{"compound": "LaBO3", "space_group": "Pnma", "method": "HSE06", "300 K lattice thermal conductivity (LTC) along a from the Peierls–Boltzmann equation using HSE06 [W/(m K)]": 3.30, "κL along b at 300 K (BTE, HSE06) [W/(m K)]": 3.17, "component of the lattice thermal conductivity tensor along c at 300 K (DFT-HSE06, BTE) [W/(m K)]": 3.31, "HSE06 BTE mean free path Λ50 at 50% thermal conductivity accumulation at 300 K [nm]": 14.5, "orientation-averaged phonon thermal conductivity at 300 K excluding phonon-isotope scattering (BTE with the HSE06 hybrid functional) [W/(m K)]": 3.57, "4-phonon scattering normalised by total scattering for heat-transporting modes at 300 K (phonon Boltzmann equation, HSE06 hybrid DFT) [%]": 7.9}
{"compound": "Cu2GeSeS2", "space_group": "Imm2", "method": "HSE06", "300 K lattice thermal conductivity (LTC) along a from the Peierls–Boltzmann equation using HSE06 [W/(m K)]": 4.20, "κL along b at 300 K (BTE, HSE06) [W/(m K)]": 3.38, "component of the lattice thermal conductivity tensor along c at 300 K (DFT-HSE06, BTE) [W/(m K)]": 2.96, "HSE06 BTE mean free path Λ50 at 50% thermal conductivity accumulation at 300 K [nm]": 98.3, "orientation-averaged phonon thermal conductivity at 300 K excluding phonon-isotope scattering (BTE with the HSE06 hybrid functional) [W/(m K)]": 3.54, "4-phonon scattering normalised by total scattering for heat-transporting modes at 300 K (phonon Boltzmann equation, HSE06 hybrid DFT) [%]": 16.6}
{"compound": "orthorhombic Cu2 Ge1 Se1 Te2", "space_group": "#44", "method": "HSE06", "remark": "without scattering by electrons; metallic, and in good metals electrons carry most of the heat; the lattice part leaves out scattering by electrons, so may be too high", "300 K lattice thermal conductivity (LTC) along a from the Peierls–Boltzmann equation using HSE06 [W/(m K)]": 5.54, "κL along b at 300 K (BTE, HSE06) [W/(m K)]": 5.73, "component of the lattice thermal conductivity tensor along c at 300 K (DFT-HSE06, BTE) [W/(m K)]": 5.15, "orientation-averaged phonon thermal conductivity at 300 K excluding phonon-isotope scattering (BTE with the HSE06 hybrid functional) [W/(m K)]": 5.55, "κph at 300 K along the most thermally conductive direction, from the BTE at the HSE06 level [W/(m K)]": 5.73}
{"compound": "monoclinic Mn1 O6 Si2 Zn1", "space_group": "#15", "method": "HSE06", "remark": "without scattering by spins", "300 K lattice thermal conductivity (LTC) along a from the Peierls–Boltzmann equation using HSE06 [W/(m K)]": 2.77, "κL along b at 300 K (BTE, HSE06) [W/(m K)]": 2.68, "component of the lattice thermal conductivity tensor along c at 300 K (DFT-HSE06, BTE) [W/(m K)]": 5.92, "orientation-averaged phonon thermal conductivity at 300 K excluding phonon-isotope scattering (BTE with the HSE06 hybrid functional) [W/(m K)]": 4.02, "κph at 300 K along the most thermally conductive direction, from the BTE at the HSE06 level [W/(m K)]": 6.55}